formula; system; functional; remark; E_F − E_VBM at a hole doping of 10×10¹³ cm⁻² [meV]; E_F − E_VBM at a hole doping of 3×10¹³ cm⁻² [meV]; E_F − E_VBM at a hole doping of 1×10¹³ cm⁻² [meV]; Fermi level relative to the conduction band minimum at an electron density of 1×10¹³ cm⁻² [meV]; Fermi level relative to the conduction band minimum at an electron density of 3×10¹³ cm⁻² [meV]
CuInP2S6-type monolayer of CuGaP2Se6 in its polar form; the polar form is taken with its dipole pointing up, doped by two symmetric gates, carriers at 300 K, atoms held fixed; PBEsol with spin-orbit coupling; "not checked against measurements; rough if the carriers fill a light pocket"; -174; -96; -47; 147; 345